DFT results

crystal & space group & system & theory & remark & result & measured \\
\hline
B2 AlCo & - & - & GGA-PBE & - & near-Fermi-level density of states (DOS, window half-width ≈ 0.2 eV) 0.453 states/eV per atom; avg. Fermi velocity v$_F$ 3.062 10⁵ m/s & - \\
Pt & Fm-3m & - & GGA-PBE & - & near-Fermi-level density of states (DOS, window half-width ≈ 0.2 eV) 1.881 states/eV per atom; avg. Fermi velocity v$_F$ 4.051 10⁵ m/s; modulus of rigidity (Hill average) 55.56 GPa; E$_{Hill}$ 155.2 GPa; elastic tensor component C$_{11}$ 307.8 GPa; elastic tensor component C$_{12}$ 220.4 GPa & shear modulus = 61 GPa (fcc, commercial purity), Young's modulus = 172 GPa (fcc), C11 = 346.7 GPa (single crystal, 300 K), C12 = 251 GPa (fcc) \\
C$_2$SiW & P$\bar{4}$m2 & - & r²SCAN & - & near-Fermi-level density of states (DOS, window half-width ≈ 0.2 eV) 0.671 states/eV per atom; avg. Fermi velocity v$_F$ 4.032 10⁵ m/s; Drude ħω_p (rms average over x, y and z) 5.730 eV; in-plane Drude plasma frequency 5.931 eV; free-carrier plasma energy in the c direction 5.305 eV; ⟨ρλ⟩ (orientational average) 7.578 10⁻¹⁶ Ω m² & - \\
MoNb$_2$Ru & P4/mmm & - & GGA-PBEsol & - & near-Fermi-level density of states (DOS, window half-width ≈ 0.2 eV) 0.464 states/eV per atom; avg. Fermi velocity v$_F$ 4.039 10⁵ m/s; modulus of rigidity (Hill average) 97.76 GPa; E$_{Hill}$ 258.9 GPa; elastic tensor component C$_{11}$ 419.4 GPa; elastic tensor component C$_{12}$ 169.3 GPa & - \\
ordered Ti$_{0.5}$Zr$_{0.5}$C & I4$_1$/amd & - & PW91 & - & near-Fermi-level density of states (DOS, window half-width ≈ 0.2 eV) 0.148 states/eV per atom & - \\
kotulskite (PdTe) & - & - & r²SCAN & - & near-Fermi-level density of states (DOS, window half-width ≈ 0.2 eV) 0.503 states/eV per atom; avg. Fermi velocity v$_F$ 5.777 10⁵ m/s; Drude ħω_p (rms average over x, y and z) 5.638 eV; in-plane Drude plasma frequency 5.057 eV; free-carrier plasma energy in the c direction 6.648 eV; ⟨ρλ⟩ (orientational average) 10.43 10⁻¹⁶ Ω m² & - \\
BNb$_2$ & P$\bar{3}$m1 & keeping the Nb$_2$C lattice & GGA-PBE & - & near-Fermi-level density of states (DOS, window half-width ≈ 0.2 eV) 0.646 states/eV per atom; avg. Fermi velocity v$_F$ 3.995 10⁵ m/s & - \\
rock-salt CdSe & - & - & revPBE+D3(BJ) & doubtful & near-Fermi-level density of states (DOS, window half-width ≈ 0.2 eV) 0.148 states/eV per atom & - \\
hcp Hf & P63/mmc & at 4.5 GPa & WC & - & near-Fermi-level density of states (DOS, window half-width ≈ 0.2 eV) 0.785 states/eV per atom; avg. Fermi velocity v$_F$ 3.490 10⁵ m/s & - \\
rock-salt ScN & Fm-3m & +0.75% biaxial strain in the (001) plane & WC & - & near-Fermi-level density of states (DOS, window half-width ≈ 0.2 eV) 0.028 states/eV per atom; strain energy 1.851 meV atom⁻¹; ⟨σ$_∥$⟩ (tension positive) 3.564 GPa & - \\
HfMoSi & P3m1 & - & GGA-PBEsol & - & near-Fermi-level density of states (DOS, window half-width ≈ 0.2 eV) 0.521 states/eV per atom; avg. Fermi velocity v$_F$ 4.272 10⁵ m/s; modulus of rigidity (Hill average) 45.18 GPa; E$_{Hill}$ 123.6 GPa; elastic tensor component C$_{11}$ 214.0 GPa; elastic tensor component C$_{12}$ 100.4 GPa & - \\
Ga & Cmce & pressurized to 5 GPa & revPBE & - & near-Fermi-level density of states (DOS, window half-width ≈ 0.2 eV) 0.176 states/eV per atom & - \\
AlRhTaTi & P4mm & - & GGA-PBE & - & near-Fermi-level density of states (DOS, window half-width ≈ 0.2 eV) 0.685 states/eV per atom; avg. Fermi velocity v$_F$ 2.834 10⁵ m/s & - \\
TaVN & P4/nmm & - & GGA-PBE & - & near-Fermi-level density of states (DOS, window half-width ≈ 0.2 eV) 0.489 states/eV per atom & - \\
half-Heusler CoNbSb & F$\bar{4}$3m & - & WC & - & near-Fermi-level density of states (DOS, window half-width ≈ 0.2 eV) 1.513 states/eV per atom; avg. Fermi velocity v$_F$ 2.105 10⁵ m/s & - \\
Be & P6$_3$/mmc & - & GGA-PBE & - & near-Fermi-level density of states (DOS, window half-width ≈ 0.2 eV) 0.074 states/eV per atom & - \\
B2 ScPt & Pm-3m & - & PBE+rVV10L & - & near-Fermi-level density of states (DOS, window half-width ≈ 0.2 eV) 0.608 states/eV per atom; avg. Fermi velocity v$_F$ 7.226 10⁵ m/s; Drude ħω_p (rms average over x, y and z) 7.158 eV; ⟨ρλ⟩ (orientational average) 7.431 10⁻¹⁶ Ω m² & - \\
NaSiSn & P4/nmm & - & PW91 & - & near-Fermi-level density of states (DOS, window half-width ≈ 0.2 eV) 0.291 states/eV per atom & - \\
Pd2In3 & P-3m1 & - & GGA-PBE & - & near-Fermi-level density of states (DOS, window half-width ≈ 0.2 eV) 0.285 states/eV per atom & - \\
BaH$_2$V$_2$ & P$\bar{3}$m1 & - & GGA-PBEsol & - & near-Fermi-level density of states (DOS, window half-width ≈ 0.2 eV) 0.974 states/eV per atom & - \\
zeta′-Au$_5$Sn & - & - & r²SCAN & - & near-Fermi-level density of states (DOS, window half-width ≈ 0.2 eV) 0.264 states/eV per atom; Drude ħω_p (rms average over x, y and z) 6.566 eV; in-plane Drude plasma frequency 6.859 eV; free-carrier plasma energy in the c direction 5.940 eV; ⟨ρλ⟩ (orientational average) 12.42 10⁻¹⁶ Ω m²; product of resistivity and electron mean free path in the ab plane 11.23 10⁻¹⁶ Ω m² & - \\
Cu$_3$Pt & Fm$\bar{3}$m & - & r²SCAN & - & near-Fermi-level density of states (DOS, window half-width ≈ 0.2 eV) 0.299 states/eV per atom; avg. Fermi velocity v$_F$ 7.969 10⁵ m/s; Drude ħω_p (rms average over x, y and z) 6.629 eV; ⟨ρλ⟩ (orientational average) 9.445 10⁻¹⁶ Ω m² & - \\
hexagonal NiS & - & - & LDA & - & near-Fermi-level density of states (DOS, window half-width ≈ 0.2 eV) 0.608 states/eV per atom; avg. Fermi velocity v$_F$ 3.546 10⁵ m/s & - \\
Ni$_2$SnTi & Fm$\bar{3}$m & pressurized to 4 GPa & LDA & - & near-Fermi-level density of states (DOS, window half-width ≈ 0.2 eV) 0.610 states/eV per atom; avg. Fermi velocity v$_F$ 3.244 10⁵ m/s & - \\